Computed values

| Crystal | System | Method | Remark | Result |
|---|---|---|---|---|
| the reaction N2H4* → NH2NH* + H* on Rh(111) | - | harmonic transition-state theory on RPBE//rev-vdW-DF2 | - | log10 of the forward rate constant in s⁻¹ (200 °C) 5.5; log10 of the forward rate constant in s⁻¹ (300 °C) 6.7; log10 of the forward rate constant in s⁻¹ (400 °C) 7.6; log10 of the backward rate constant in s⁻¹ (300 °C, per site at unit coverages) 3.8; log10 of the reaction probability per collision from the gas (300 °C) -5.6 |
| dissociation of adsorbed Al(CH₃) into adsorbed Al and CH₃ on the Ru(10-11) surface | - | rev-vdW-DF2 | this method missed its lab check | activation barrier from the adsorbed reactant 0.60 eV |
| the reaction PH2* → PH* + H* on Ir(111) | - | RPBE//rev-vdW-DF2 | - | activation barrier from the adsorbed reactant 0.30 eV |
| gaseous MoCl(NCMe) | name: (acetonitrile)chloromolybdenum | ωB97X-D3(BJ) | a ground state's spin is unsure | zero-point energy 1.306 eV; lowest harmonic wavenumber 45 cm-1; highest harmonic wavenumber 3168 cm-1 |
| HBr adsorbed on Al-terminated Al3Ta(110) | - | rev-vdW-DF2 | this method missed its lab check | adsorption energy (negative if bound) -0.31 eV |
| Si₀.₅Ge₀.₅(100) (2×1) reconstruction with one Cl on each atom of the dimers | etch step (*Ge)GeCl3 + Cl(g) → *Ge• + GeCl4(g) (Cl• breaking the last Ge-Ge back bond; once the site has reacted with 2 Cl2), initial bond lengths of one Ge at the site: Ge–Cl 2.17, 2.17 and 2.18 Å, Ge–Ge 2.57 Å, 1.22 nm² surface cell | r²SCAN+rVV10 | includes the strain of a crowded layer; one random arrangement of the alloy | zero-point correction to the activation barrier (from the adsorbed state) -0.01 eV |
| gas-phase reaction Hf(CH3)2Cp2 + Si(OH)2(OSiH3)2 → Hf(OSi(OH)(OSiH3)2)(CH3)2Cp + CpH | second reactant: a molecular model of a geminal silanol; surface modeled: silica | PW6B95-D3(BJ)//ωB97X-D3(BJ) | not checked against measurements; part of the path wasn't followed, so the barrier may be higher | activation enthalpy at 298 K (from separated reactants, singlet path) 58.6 kJ/mol |
| SiF₃CH₃(a) → SiF₂CH₃(a) + F(a) on the Si-terminated (111) face of TiSi₂, Strukturbericht C54 | - | optB88-vdW//rev-vdW-DF2 | not checked against measurements | reaction energy (each species adsorbed separately) 0.25 eV |
| Langmuir–Hinshelwood reaction between NH₃* and Br* giving NH₂* and HBr* on Si-terminated TiSi(210) (axis convention b < c < a) | - | harmonic transition-state theory on optB88-vdW//rev-vdW-DF2 | the same calculation in rev-vdW-DF2 missed its lab check on barriers | log10 of the forward rate constant in s⁻¹ (200 °C, per site at unit coverages) -6.3; log10 of the forward rate constant in s⁻¹ (300 °C, per site at unit coverages) -3.1; log10 of the forward rate constant in s⁻¹ (400 °C, per site at unit coverages) -0.9; log10 of the backward rate constant in s⁻¹ (300 °C, per site at unit coverages) 10.0 |
| free-standing 1T-ZrSe₂ monolayer with Re at the Zr site | - | rev-vdW-DF2 | such values missed their lab check | transition level above valence band (0/-1) 0.37 eV; transition level below conduction band (0/-1) 0.09 eV; transition level relative to the vacuum level (0/-1) -5.39 eV; transition level above valence band (-1/-2) 0.70 eV; transition level below conduction band (-1/-2) -0.24 eV; transition level relative to the vacuum level (-1/-2) -5.07 eV |
| amorphous In-Ga-Zn oxide (In:Ga:Zn = 2:2:1) | In atom (bonded to 6 O and 1 H; to 6 O without the defect; 2.17 Å from the defect) at interstitial H (charge -1; as H on metal; nearest metals In at 2.0 Å, Ga at 2.1 Å, In at 2.2 Å, Ga at 2.6 Å and Ga at 3.0 Å) | DFT-r2SCAN | such values missed their lab check, which had only other elements; a learned potential made the glass; usually not the lowest form at this charge | quadrupole coupling C_Q of ¹¹⁵In -280 MHz; field-gradient asymmetry η 0.78 |
| gas-phase dissociative ionization e⁻ + BMeF2 → BMeF⁺ + F + 2 e⁻ | - | B2GP-PLYP-D3(BJ)//ωB97X-D3(BJ) | not checked against measurements | thermochemical threshold energy at 0 K 14.24 eV |
| gaseous Y(iPr)3 | - | PBE0-D3(BJ) | - | Y-C distance (centre to ligand) 2.330 Å; intrinsic atomic orbital charge on the central Y 1.17 e; Bader charge on the central Y 1.92 e |
| the gas-phase dissociative ionization e⁻ + Ge(OH)(hfac) → Ge(hfac)⁺ + OH + 2 e⁻ | hfac: hexafluoroacetylacetonato | r²SCAN-D4//ωB97X-D3(BJ) | not checked against measurements | thermochemical threshold energy at 0 K 10.93 eV |
| the gas-phase reaction MoCl4(NCMe)2 + H2 → MoHCl3(NCMe)2 + HCl | NCMe: acetonitrile | r²SCAN-D4//PBE0-D3(BJ) | not checked against measurements; oxidative addition wasn't searched | activation enthalpy at 298 K (one step, from separated reactants) 131.3 kJ/mol |
| amorphous InGaZnO₄ generated with a cooling rate of 3 K/ps | Zn atom (with a share of the trapped electrons; neighbours O at 1.97, 1.99 and 2.17 Å; nearest metal Ga at 2.66 Å; 1.49 Å from the defect) at an O vacancy (charge 0; the missing O was bonded to 1 Ga and 2 Zn; nearest metals Zn at 1.5 Å, Ga at 1.7 Å, Zn at 1.9 Å, Zn at 3.2 Å and Zn at 3.5 Å) | DFT-r2SCAN | not checked against measurements; a learned potential made the glass; with the core hole its sign may differ | initial-state Zn 1s binding-energy shift (relative to its element's mean in the defect-free film) 0.62 eV; initial-state Zn 1s binding-energy shift (relative to the same atom without the defect) 0.86 eV |
| MoO₂Br₂* → MoO₂Br* + Br* on Mo(110) already carrying 10.7 × 10¹⁴ H adatoms/cm² | 1.12 nm² surface supercell | harmonic transition-state theory on r²SCAN+rVV10//rev-vdW-DF2 | the same calculation in rev-vdW-DF2 missed its lab check on clean surfaces' barriers; it may split as it lands; the layer rearranges into a higher form than its reference, and a lower one may exist; may be too fast, as any rise to the separated fragments isn't counted | log10 of the forward rate constant in s⁻¹ (200 °C) 10.4; log10 of the forward rate constant in s⁻¹ (300 °C) 10.9; log10 of the forward rate constant in s⁻¹ (400 °C) 11.1 |
| an isolated pair of neutral Cl and Ar atoms | lowest electronic state found, relative to the separate atoms | scalar-relativistic LDA | not checked against measurements | interaction energy (1 Å apart) 83.27 eV; interaction energy (1.1 Å apart) 53.19 eV; interaction energy (1.2 Å apart) 34.66 eV; interaction energy (1.3 Å apart) 23.31 eV; interaction energy (1.4 Å apart) 16.38 eV; interaction energy (1.5 Å apart) 11.50 eV |
| chlorine-covered 2×1 silicon (001) surface | band of the antisymmetric Ge-H stretch of GeH3 bonded to Ge (2 modes per cell) at the reacting site after the step GeH4(g) + Cl* → GeH3* + HCl(g) (at a surface Ge atom next to Si), 2.4 nm² supercell | r²SCAN+rVV10 | the product may have lower forms | harmonic wavenumber (intensity-weighted mean) 2187 cm-1; anharmonic wavenumber (Morse estimate) 2111 cm-1; harmonic wavenumber with D in place of H 1559 cm-1 |
| gaseous Ir(OAc)⁺ | cation of: (acetato)iridium | ωB97M-V//ωB97X-D3(BJ) | - | ground-state spin multiplicity 2 |
| Si dangling bond with two Ge back bonds and one O back bond near the interface between a HfO₂/SiO₂ stack and Si₀.₇₅Ge₀.₂₅(001) strained to the Si lattice constant | 0.4 Å into the Si0.75Ge0.25 from interface 4, the lower (001) face of Si0.75Ge0.25 against SiO2, total charge 0, reaction: Si-H + H′2 → Si-H′ + HH′ | RPBE + transition-state theory with a kT/h prefactor | one path at one site in one model; the reactants have a lower arrangement; the same calculation in HSE06 missed its lab check | log10 of the zero-point-corrected forward rate per second (at 125 °C) -6.8; log10 of the zero-point-corrected forward rate per second (at 400 °C) 1.5 |
| aqueous equilibrium [CeF5(H2O)2]⁻ + F⁻ ⇌ [CeF6]²⁻ + 2 H2O | - | PBE0-D3(BJ)/SMD//B3LYP-D4 with 12 explicit outer waters | the same calculation in ωB97M-V/SMD missed its lab check; the method's mean absolute error on like measurements is 2.2 log units | log10 of the binding constant at 25 °C 0.0 |
| 0°-aligned WS₂ bilayer undergoing interlayer slip from AbA-BcB to AbA-CaC stacking | P_⊥ = 1 GPa, sites bottom → top, anions uppercase | rev-vdW-DF2 | not checked against measurements | lattice constant (fixed at the lone layer's) 3.170 Å; change in the electrostatic potential step (vacuum above minus below) 153.8 mV; switchable 2D polarization (half the magnitude of the change in the vertical dipole per area) 0.681 pC/m; 2D elastic constant C11 of one layer 150.3 N/m; 2D elastic constant C12 of one layer 31.2 N/m |
| superlattice built from repeated rutile TiO₂/SiO₂ (101) bilayers | alternating 1 and 1 cation layers, zero stress, space group P21, axes of the ideal rutile cell | PBEsol on r²SCAN+rVV10 geometries | not checked against measurements | mean Born effective charge of Ti along a 5.85 e; mean Born effective charge of Ti along b 5.92 e; mean Born effective charge of Ti along c 6.08 e; mean Born effective charge of Si along a 4.03 e; mean Born effective charge of Si along b 4.02 e; mean Born effective charge of Si along c 5.16 e |